polar orthorhombic (Pca21) Hf$_{0.5}$Zr$_{0.5}$O$_{2}$ with Mn on 6.25% of the cation sites and compensating vacancies on 3.12% of the O sites, stress-free, Hf$_{15}$Zr$_{15}$Mn$_{2}$O$_{62}$ SQS supercell, one configuration | r²SCAN+rVV10 (remark: not checked against measurements) | Hill bulk modulus: 208 GPa | Hill shear modulus: 100 GPa